Simulation summary

BaIn2 (#74) by r²SCAN → B0 35 GPa